Simulation summary

With r2SCAN+rVV10 on r2SCAN geometries, we obtain for the recoil ejection of Cl from the surface of Si(111) with one Si-H bond per outermost atom, of which 0.9 per nm² are converted to Si-Cl (T = 0 K, cell area A = 1.15 nm², outward recoil ⊥ surface, outermost Cl bound to 1 surface Si) (remark: the same calculation in r2SCAN missed its lab check on differences between elements' cohesive energies) a frozen-atom removal energy (to take neutral Cl far away with every atom frozen) of 4.26 eV.

With r2SCAN+rVV10 on r2SCAN geometries, we obtain for the recoil ejection of SiF2 from the surface of α-quartz SiO2(0001) with 9.7 geminal silanols per nm², then modified (OH replaced by F: 6.3 per nm²) (kick along the outward normal to the group SiF2 as a whole, which has 2 Si-O bonds to the surface and whose Si lies 1.28 Å below the highest atom, 1.44 nm² cell at 0 K) (remark: not checked against measurements) a frozen-atom removal energy (to take neutral SiF2 far away with every atom frozen) of 10.75 eV.

With PBEsol on r2SCAN geometries, we obtain for the recoil ejection of CuF from the surface of initially clean Cu(111) with 9.1 F atoms added per nm² (kick along the outward normal to the group CuF as a whole with ligands that it shared with its neighbours, which has 9 Cu-Cu, 1 Cu-F and 2 F-Cu bonds to the surface and whose Cu lies 1.33 Å below the highest atom, 0.66 nm² cell at 0 K) (remark: the same calculation in r2SCAN missed its lab check on differences between elements' cohesive energies) a frozen-atom removal energy (to take neutral CuF far away with every atom frozen) of 4.97 eV.

Calculations on the recoil ejection of O from the surface of clean (-111) surface of monoclinic HfO2 (oxygen at a depth of 0.46 Å from the slab's highest atom, attached through 3 O–Hf bonds, recoiling perpendicularly outward, 0 K, 1.31 nm² cell) with r2SCAN+rVV10 on r2SCAN geometries (remark: not checked against measurements) yield a frozen-atom removal energy (to take neutral O far away with every atom frozen) of 9.79 eV.